When the etch step Cl2(g) → Cl (on a further Si) + Cl (on a further Si), with the surface's Si-Si and Si-Si parted, and Si-H formed (the first reaction of Cl2 near the Si-Si back bond of (*Si)2SiCl2; once the site has reacted with 1 HCl) on Si(111) terminated with one H per outermost Si atom (1.15 nm² cell) is calculated with r²SCAN+rVV10, the zero-point correction to the activation barrier (from the adsorbed state) is -0.04 eV, the zero-point correction to the transition-state energy (relative to the separated reactants) is -0.03 eV, the zero-point correction to the adsorption energy before reaction is 0.01 eV and the zero-point correction to the reaction energy (from the separated reactants to the product) is 0.01 eV.

We ran r²SCAN+rVV10 on the reaction (O)2Zr(C5H5)(NMe2)* + H2O → (O)2Zr(C5H5)(OH)* + HNMe2 (co-reactant's ligand exchange; following O-H* + ZrCp(NMe2)3 → O-Zr(C5H5)(NMe2)2* + HNMe2 and then O-H* + O-Zr(C5H5)(NMe2)2* → (O)2Zr(C5H5)(NMe2)* + HNMe2; the grafted Zr is bonded to two O of the surface) on amorphous SiO2 surface with 4.1 OH groups per square nanometer (1.45 nm² cell) (remark: one patch of a glass that a learned potential made; the reference surface relaxed to a lower form) and found that its zero-point correction to the activation barrier (from the adsorbed state) is -0.05 eV, its zero-point correction to the transition-state energy (relative to the separated reactants) is 0.02 eV, its zero-point correction to the adsorption energy before reaction is 0.06 eV and its zero-point correction to the reaction energy (from the separated reactants to the separated products) is 0.06 eV.